DFT results

r2SCAN+rVV10 with HSE06 band edges predicts that an O-site vacancy in ε-MoO<sub>3</sub> (site 2e at 0.6 0.25 0.18, in equilibrium with the phases into which the crystal would decompose) (remark: further charges may be stable) has an energy of defect formation with the Fermi level at the gap centre of 0.40 eV.
r2SCAN+rVV10 gives monoclinic C<sub>6</sub>H<sub>12</sub>CaO<sub>12</sub>Zn (space group C2/c, no. 15) an electron affinity (EA) of a single layer of 1.75 eV, a layer thickness between outermost atomic planes of 6.58 Å, a basal spacing of the crystal of 5.72 Å and a minimum interatomic separation between neighbouring layers of 1.85 Å.
r2SCAN gives monoclinic YIrO<sub>5</sub> (001) (space group C2/c, no. 15) (outermost layer a half layer of YO, subsurface O) a work function φ of 5.38 eV.
r2SCAN gives monoclinic La<sub>5</sub>Au<sub>2</sub> (001) (space group C2/c, no. 15) (outermost layer La, subsurface Au) an E<sub>surf</sub> of 0.84 J/m².
r2SCAN gives diffusion of the La<sub>Al</sub>-V<sub>Al</sub> complex in θ-Al<sub>2</sub>O<sub>3</sub> (charge state -3) (remark: The r2SCAN search in the smaller supercell gave a path whose top lies 0.3 eV above this path's highest saddle in that same cell) an E<sub>m</sub> along [0 1 0] of 2.86 eV, an upper-bound estimate of the (1 0 0) in-plane migration energy barrier of 3.47 eV and an upper limit on E<sub>mig</sub> for 3D diffusion of 3.71 eV.
r2SCAN+rVV10 gives rhombohedral SrRh (space group R-3m, no. 166) an E<sub>f</sub> of -0.17 eV per atom.
HSE06 predicts that a substitutionally disordered alloy of Ca<sub>4</sub>BiAsO (space group I4/mmm, no. 139) has an E<sub>c</sub>(k ≈ (0, 0, 0.48)) − E<sub>VBM</sub> of 1.80 eV.
r2SCAN gives orthorhombic Ho<sub>2</sub>Al (001) (space group Pnma, no. 62) (outermost layer Ho, subsurface Al) a displacement of surface holmium atoms away from the middle of the slab of -0.09 Å.
r2SCAN with HSE06 band edges predicts that a Sn antisite on the Ba site in BaSnF6 (barium hexafluorostannate) (space group R-3) (remark: further charges may be stable) has a charge-state transition level (0/2+) referenced to the VBM of 2.89 eV and a charge-state transition level (0/2+) under the CBM of 4.96 eV.
HSE06 gives Al replacing Zr in rhombohedral BaZrO<sub>3</sub> (space group R-3c, no. 167) a charge-state transition level (+/2+) referenced to the VBM of 0.41 eV, a charge-state transition level (+/2+) under the CBM of 4.29 eV, a charge-state transition level (-/+) referenced to the VBM of 0.97 eV and a charge-state transition level (-/+) under the CBM of 3.74 eV.
HSE06 gives the Mn interstitial in orthorhombic HfO<sub>2</sub> (space group Pca2<sub>1</sub>, no. 29) a charge-state transition level (0/+) referenced to the VBM of 4.57 eV, a donor ionization energy (0/+) of 1.51 eV, an acceptor ionization energy (-/0) of 4.64 eV, a charge-state transition level (-/0) under the CBM of 1.45 eV, a charge-state transition level (2-/-) referenced to the VBM of 5.51 eV and a charge-state transition level (2-/-) under the CBM of 0.57 eV.
HSE06 on a learned potential's paths gives O vacancy migration in calciotantite (CaTa<sub>4</sub>O<sub>11</sub>) (ion charge: -2, path: the easiest) an E<sub>m</sub> of 0.08 eV.